First-principles data

We ran PBEsol on the (100) surface of Ga4AlN5 (I-4) (10.6 Å slab) and found that its surface energy is 3.50 J/m².